r2SCAN run on near-interface N_O plus H in an a-HfO2/a-InGa3Zn2O8 stack, 6.4 Å deep in a-InGa3Zn2O8, measured from interface 1 (remark: one site in one model; a metastable level in HSE06; the passivant doesn't stay bonded at the defect; includes a wider rearrangement of the stack; its depth differs with its charge; the same calculation in HSE06 missed its lab check) finished: thermodynamic transition level ε(+2/+1) relative to the valence band maximum of amorphous InGa3Zn2O8 = 0.23 eV
HSE06 run on O vacancy near the amorphous Al2O3/amorphous InGa3Zn2O8 interface, 3.2 Å deep in the a-Al2O3 layer measured from interface 1, bonded to 4 Al (remark: one site in one model; one charge is only metastable; a lower structure may be missing; this method missed its lab check) finished: thermodynamic transition level ε(+2/+1) relative to the valence band maximum of amorphous InGa3Zn2O8 = 4.27 eV, Ec − E(+2/+1), amorphous InGa3Zn2O8 = -1.41 eV, thermodynamic transition level ε(+2/+1) relative to the valence band maximum of amorphous Al2O3 = 3.96 eV, Ec − E(+2/+1), amorphous Al2O3 = 1.48 eV, thermodynamic transition level ε(+2/0) relative to the valence band maximum of amorphous InGa3Zn2O8 = 4.09 eV, Ec − E(+2/0), amorphous InGa3Zn2O8 = -1.23 eV